Task: estimate the r²SCAN result for an O atom (bonded to 1 In, 1 Ga and 1 Zn; 2.66 Å from the defect) at an O vacancy (charge +2; the missing O was bonded to 2 In and 1 Zn; nearest metals In at 2.3 Å, Zn at 2.4 Å, In at 2.6 Å, Zn at 2.9 Å and In at 3.1 Å) in amorphous 4:1:1 indium-gallium-zinc oxide (remark: such values missed their lab check; a learned potential made the glass).
Answer: nuclear quadrupole coupling constant C_Q of ¹⁷O 5.11 MHz and ηQ 0.47

Q: What does RPBE//r2SCAN+rVV10 give for the reaction O-Hf(NEtMe)3* + O → O-HfO(NEtMe)2* + NEtMe (ligand's substitution by a radical; following O-H* + Hf(NEtMe)4 → O-Hf(NEtMe)3* + HNEtMe; the grafted Hf is bonded to two O of the surface) on hydroxylated m-HfO2(-111) with 2.3 terminal and 2.3 bridging OH groups per nm² (A = 1.31 nm² per surface cell) (remark: not checked against measurements)?
A: The overall reaction energy, from separated reactants to separated products is -3.68 eV and the ΔE_rxn from the separated reactants to the separated products, at the most favourable site found is -3.60 eV.

Q: What does r2SCAN molecular dynamics give for the recoil ejection of MoO from the surface of monolayer MoS2 containing O_S substitutional defects at 8.6 nm⁻² (one trajectory at a recoil energy of 18.8 eV, collective outward-normal kick to MoO including bridging ligands, 3 Mo-S, 2 Mo-O and 2 O-Mo surface bonds, Mo 1.63 Å below the highest atom, 1.40 nm² cell, 0 K)?
A: The net spin moment inside the atomic spheres of the MoO at 9.37 fs is 0.00 μ_B, the net spin moment inside the atomic spheres of the MoO at 19.89 fs is 1.29 μ_B, the net spin moment inside the atomic spheres of the MoO at 30.86 fs is 1.41 μ_B, the net spin moment inside the atomic spheres of the MoO at 42.6 fs is 1.85 μ_B, the net spin moment inside the atomic spheres of the MoO at 55.1 fs is 2.13 μ_B and the net spin moment inside the atomic spheres of the MoO at 68.93 fs is 1.85 μ_B.

Q: What does r²SCAN give for nickel monoaluminide (NiAl) (space group Pm-3m, no. 221) (under uniaxial tension along [210], all other stress components relaxed)?
A: The lateral strain ε_lat normal to the plane containing the load axis and [001] at 1% longitudinal tensile strain is -0.1 %, the lateral strain ε_lat normal to the plane containing the load axis and [001] at 2.5% longitudinal tensile strain is -0.4 %, the lateral strain ε_lat normal to the plane containing the load axis and [001] at 5% longitudinal tensile strain is -0.9 %, the lateral strain ε_lat normal to the plane containing the load axis and [001] at 7.5% longitudinal tensile strain is -1.5 %, the lateral strain ε_lat normal to the plane containing the load axis and [001] at 10% longitudinal tensile strain is -2.1 % and the lateral strain ε_lat normal to the plane containing the load axis and [001] at 12.5% longitudinal tensile strain is -2.8 %.

Q: What does rev-vdW-DF2 give for the band of the O-H stretch of hydrogen-bonded OH bonded to two Al (the lower in wavenumber of 2 such; one mode per cell) at the reacting site after the step O-H* + HfCl4 → O-HfCl3* + HCl on amorphous Al2O3 slab bearing 7.2 OH per square nanometer of surface (in-plane cell area of 1.1 nm²) (remark: not checked against measurements; one small patch, and a learned potential made the glass; other bonds also changed, which the equation doesn't show; the product may have lower forms)?
A: The integrated IR absorption intensity per cell, polarised along the surface normal is 0.2 km/mol.

Q: What does rev-vdW-DF2 give for the band of the antisymmetric C-H stretch of CH3 bonded to N (the highest in wavenumber of 3 such; 5 modes per cell) at the reacting site after the step N-H* + Hf(NMe2)4 → N-Hf(NMe2)3* + HNMe2 on β-Si3N4(10-10) with 4.5 NH2 and 4.5 NH per nm² (1.3 nm² cell) (remark: such values missed their lab check in r2SCAN+rVV10; the product may have lower forms)?
A: The intensity-weighted band center in the harmonic approximation is 2973 1/cm.

Task: estimate the HSE06 on r2SCAN geometries result for an O atom (bonded to 1 In and 2 Ga; 3.41 Å from the defect) at an O vacancy holding one H (charge +1; as H on metal; the missing O was bonded to 2 In and 1 Ga; nearest metals Ga at 1.9 Å, In at 2.7 Å, Ga at 3.0 Å, Ga at 3.2 Å and In at 3.2 Å) in a-InGaO (In:Ga = 1:2) (remark: such values missed their lab check; a learned potential made the glass).
Answer: nuclear quadrupole coupling constant C_Q of ¹⁷O 5.90 MHz

Q: What does B3LYP-D4/C-PCM give for TS3, Sn-O scission of Sn(OH)3-OSn(OH)3 (SnO2 cluster) by HF2⁻ + NH4⁺, aqueous (3 further explicit waters, etchant at 1 mol/L, its parts already together, a path on which the metal first binds the new group; at this point: Sn-O breaks)?
A: The imaginary-mode frequency νi (magnitude) is 94 1/cm.

Q: What does HSE06 ΔSCF on r2SCAN+rVV10 geometries give for a C atom (in C2H5Zn; bonded to 2 H, C and Zn) of reacted ZnEt2 (split into C2H5Zn (on Ga and O) and C2H5 (on Ga)) on pristine β-Ga2O3(010) (at a coverage of 0.73/nm²) (remark: not checked against measurements; the surface is metastable, as it has a lower form; other products may be lower)?
A: The carbon 1s core-level binding energy shift relative to C with 2 H, C and Zn neighbours in gaseous diethylzinc is 1.31 eV.

Q: What does r2SCAN+rVV10 give for initially unpassivated silicon (111), 2×2 adatom model with rest atoms, after adsorbing 5.2 chlorine atoms per nm² (surface area of 1.53 nm² per cell) (remark: a rebuilt layer, which a real surface needn't reach; from a provisional projection)?
A: The average ICOHP of the Cl-Si bonds for added Cl coordinated to 1 Si is -7.01 eV and the mean chlorine–silicon bond order (ICOBI) for added chlorine bound to 1 Si is 0.89.

Q: What does DD-PBE0 on HSE06 geometries give for the tungsten–lithium complex (WIn–LiZn) in IGZO (InGaZnO4) (space group P2/m, no. 10) (Ga and Zn ordered in rows, charge 0, spin 1, on the In site with 6 O at a mean 2.19 Å, about C1 symmetry, nucleus: W with 6 O at 1.98 to 2.13 Å, part of the defect and with the most spin) (remark: sensitive to the k-mesh)?
A: The atomic spin population (Voronoi partitioning) is 1.532 electrons.

Q: What does HISS give for an O vacancy whose neighbors include 2 N in place of 2 O, near the interface of a-HfO2 on a-InGaZn4O7 (z = 0.2 Å into amorphous HfO2, with z = 0 at interface 1) (remark: one site in one model; shallow levels aren't counted; involves a charge at which two N have bonded as N2 or its anion; the defect moves or rebonds away from this site; its depth differs with its charge)?
A: The stable charge state at the a-InGaZn4O7 VBM is 6 e.